Calculated properties

Nd-substituted m-phase HfO2 (P21/c) with a Nd cation fraction of 18.8% and a compensating O-vacancy fraction of 4.69%, relaxed lattice parameters and positions (zero stress), one Hf26Nd6O61 SQS, no configurational averaging
functional: r2SCAN
remark: not checked against measurements; the polar phase is strongly distorted
energy relative to the polar Pca21 phase: -6.5 meV per formula unit

Sn-substituted ZrO2 in the antipolar orthorhombic Pbca structure (3.12% of cation sites) with uncompensated vacancies on 1.56% of the O sublattice, relaxed lattice parameters and positions (zero stress), one Zr31SnO63 SQS, no configurational averaging
functional: HSE06 on r2SCAN+rVV10 geometries
remark: not checked against measurements
energy relative to the polar Pca21 phase: -1.3 meV per formula unit

tetragonal P42/nmc phase of HfO2 with Sn on 3.12% of the cation sublattice and charge-uncompensated vacancies on 3.12% of the O sublattice, relaxed lattice parameters and positions (zero stress), one Hf31SnO62 SQS, no configurational averaging
functional: r2SCAN
remark: the same calculation in r2SCAN+rVV10 missed its lab check; the tetragonal cell has distorted in this method
energy relative to the polar Pca21 phase: 40.5 meV per formula unit

monoclinic (P21/c) ZrO2 with Fe on 18.8% of the cation sites and compensating vacancies on 4.69% of the O sites, stress-free, one quasi-random Zr26Fe6O61 cell
functional: PBEsol
remark: not checked against measurements; an electronic state is unsure
energy relative to the polar Pca21 phase: -66.4 meV per formula unit

antipolar orthorhombic (Pbca) ZrO2 with La on 12.5% of the cation sites, Ge on 6.25% of the cation sites and compensating vacancies on 3.12% of the O sites, stress-free, one quasi-random Zr26La4Ge2O62 cell
functional: HSE06 on r2SCAN+rVV10 geometries
remark: not checked against measurements; the polar phase is strongly distorted; a more distorted form of the stress-free polar phase is lower; the antipolar phase is strongly distorted
energy relative to the polar Pca21 phase: 2.2 meV per formula unit

monoclinic (P21/c) ZrO2 with Be on 6.25% of the cation sites and compensating vacancies on 3.12% of the O sites, stress-free, one quasi-random Zr30Be2O62 cell
functional: HSE06 on r2SCAN+rVV10 geometries
remark: not checked against measurements
energy relative to the polar Pca21 phase: -71.0 meV per formula unit

niobium- and nitrogen-doped tetragonal Hf0.5Zr0.5O2 (space group P42/nmc) with Nb on 12.5% of the cation sites and N on 6.25% of the anion sites, relaxed lattice parameters and positions (zero stress), one Hf14Zr14Nb4O60N4 SQS, no configurational averaging
functional: LDA
remark: the same calculation in r2SCAN+rVV10 missed its lab check
energy relative to the polar Pca21 phase: 45.6 meV per formula unit

monoclinic Hf0.5Zr0.5O2 (P21/c) alloyed with Lu and Ta at 6.25% and 6.25% of the metal sites, respectively, relaxed lattice parameters and positions (zero stress), one Hf14Zr14Lu2Ta2O64 SQS, no configurational averaging
functional: LDA
remark: not checked against measurements
energy relative to the polar Pca21 phase: -41.1 meV per formula unit

Sm-substituted m-phase HfO2 (P21/c) with a Sm cation fraction of 18.8% and a compensating O-vacancy fraction of 4.69%, relaxed lattice parameters and positions (zero stress), one Hf26Sm6O61 SQS, no configurational averaging
functional: PBEsol
remark: not checked against measurements; the polar phase is strongly distorted
energy relative to the polar Pca21 phase: -7.7 meV per formula unit

tetragonal P42/nmc ZrO2 with In and Ta substituting 12.5% and 12.5% of the cations, respectively, relaxed lattice parameters and positions (zero stress), one Zr24In4Ta4O64 SQS, no configurational averaging
functional: PBEsol
remark: the same calculation in r2SCAN+rVV10 missed its lab check
energy relative to the polar Pca21 phase: 27.0 meV per formula unit

antipolar orthorhombic (Pbca) ZrO2 with Ce on 18.8% of the cation sites, stress-free, one quasi-random Zr26Ce6O64 cell
functional: r2SCAN
remark: not checked against measurements
energy relative to the polar Pca21 phase: 2.6 meV per formula unit

non-polar orthorhombic (Pbcn) HfO2 with Si on 6.25% of the cation sites, with the dopants filling adjacent cation planes in turn, normal to the polar phase's c axis, fully relaxed Hf30Si2O64 supercell
functional: r2SCAN
remark: not checked against measurements
energy relative to the polar Pca21 phase: 5.3 meV per formula unit

monoclinic P21/c phase of HfO2 with 6.25% of its cations replaced by La, one adjacent cation plane after another along the c axis of the polar phase, and 1.56% of its O atoms removed for charge neutrality, fully relaxed Hf30La2O63 supercell
functional: LDA
remark: not checked against measurements
energy relative to the polar Pca21 phase: -17.4 meV per formula unit

monoclinic (P21/c) HfO2 with La on 12.5% of the cation sites, Ge on 6.25% of the cation sites and compensating vacancies on 3.12% of the O sites, stress-free, one quasi-random Hf26La4Ge2O62 cell
functional: r2SCAN+rVV10
remark: not checked against measurements; the polar phase is strongly distorted; the monoclinic phase is strongly distorted
energy relative to the polar Pca21 phase: 8.9 meV per formula unit

P21/c-phase Hf0.5Zr0.5O2 with 3.12% of cation sites Gd, 3.12% of cation sites Ga and 1.56% of O sites vacant to compensate charge, relaxed lattice parameters and positions (zero stress), one Hf15Zr15GdGaO63 SQS, no configurational averaging
functional: LDA
remark: not checked against measurements
energy relative to the polar Pca21 phase: -34.8 meV per formula unit

antipolar orthorhombic Pbca Hf0.75Zr0.25O2 with 4.69% uncompensated O vacancies on the O sites, relaxed lattice parameters and positions (zero stress), one Hf24Zr8O61 SQS, no configurational averaging
functional: HSE06 on r2SCAN+rVV10 geometries
remark: not checked against measurements
energy relative to the polar Pca21 phase: -12.0 meV per formula unit